DFT results

baddeleyite-type hafnium(IV) oxide, Cu_i–Si_Hf complex, charge +2, spin 1/2, about C1 symmetry, nucleus: Hf with 7 O at 2.04 to 2.26 Å, 3.97 Å from the atom with the most spin
functional: PBEsol on HSE06 geometries
spin density integrated over the atom's Voronoi cell: 0.004 electrons

3C-carborundum, point defect Mn_Si, 3C polytype, charge 0, spin 3/2, about Cs symmetry, nucleus: Si with 4 C at 1.88 to 1.89 Å, 3.08 Å from the atom with the most spin, mean of 2 alike
functional: PBEsol on HSE06 geometries
spin density integrated over the atom's Voronoi cell: 0.013 electrons